e + AlH3(AsH3) → AsH3 + AlH3+ + 2e (dissociative ionization, gas phase) was studied in CCSD(T)//ωB97X-D3(BJ) (remark: not checked against measurements), where its 0 K thermochemical threshold energy equals 10.88 eV.
the gas-phase ion-pair formation e⁻ + CF3OCF=CF2 → CF3OCFCF⁺ + F⁻ + e⁻ (parent molecule: perfluoro(methyl vinyl ether)) was studied in PBE0-D3(BJ)//ωB97X-D3(BJ) (remark: not checked against measurements; a ground state's spin is unsure), where its 0 K thermochemical threshold energy equals 11.51 eV.
the gas-phase dissociative ionization e⁻ + i-C3F7CN → (CF3)2CCN + F⁺ + 2 e⁻ (parent molecule: heptafluoroisobutyronitrile) was studied in B2GP-PLYP-D3(BJ)//ωB97X-D3(BJ) (remark: this method's mean absolute error is over its lab check's limit), where its 0 K thermochemical threshold energy equals 21.47 eV.
the gas-phase dissociative ionization e⁻ + HfCl(OMe)3 → HfCl(OMe)2⁺ + OCH3 + 2 e⁻ was studied in ωB97M-V//ωB97X-D3(BJ) (remark: not checked against measurements), where its 0 K thermochemical threshold energy equals 11.64 eV.
e + Co(PF3)3 → PF3 + Co(PF3)2+ + 2e (dissociative ionization, gas phase) was studied in B2GP-PLYP-D3(BJ)//ωB97X-D3(BJ) (remark: not checked against measurements; spin-contaminated), where its 0 K thermochemical threshold energy equals 8.70 eV.
Within ωB97M-V//ωB97X-D3(BJ), the gas-phase dissociative ionization e⁻ + RuCp(SiH3)(CO) → Ru(SiH3)(CO) + Cp⁺ + 2 e⁻ (remark: not checked against measurements) is found to have a 0 K thermochemical threshold energy of 12.62 eV.
Within PBE0-D3(BJ)//ωB97X-D3(BJ), the gas-phase DEA reaction RhH(PF3)2 + e⁻ → Rh(PF3)2 + H⁻ (remark: not checked against measurements) is found to have a 0 K thermochemical threshold energy of 2.09 eV.
the gas-phase DEA channel SnCl3(NC4H8) + e⁻ → SnCl3 + NC4H8⁻ (ligand: pyrrolidino) was studied in r2SCAN-D4//ωB97X-D3(BJ) (remark: not checked against measurements), where its 0 K thermochemical threshold energy equals 1.70 eV.
Within PBE0-D3(BJ)//ωB97X-D3(BJ), the gas-phase DEA reaction Sn(O)H + e⁻ → SnH + O⁻ (remark: not checked against measurements) is found to have a 0 K thermochemical threshold energy of 2.19 eV.
Within B2GP-PLYP-D3(BJ)//ωB97X-D3(BJ), the gas-phase DEA reaction ZrF(NH2) + e⁻ → Zr(NH2) + F⁻ (remark: not checked against measurements; a ground state's spin is unsure; spin-contaminated) is found to have a 0 K thermochemical threshold energy of 3.32 eV.
Within ωB97M-V//ωB97X-D3(BJ), the gas-phase dissociative ionization e⁻ + ZnMe(NEtMe) → Zn(NEtMe)⁺ + CH3 + 2 e⁻ (remark: not checked against measurements) is found to have a 0 K thermochemical threshold energy of 10.48 eV.
Within r2SCAN-D4//ωB97X-D3(BJ), the gas-phase DEA reaction WClBr2 + e⁻ → WClBr + Br⁻ (remark: not checked against measurements; a ground state's spin is unsure) is found to have a 0 K thermochemical threshold energy of 0.57 eV.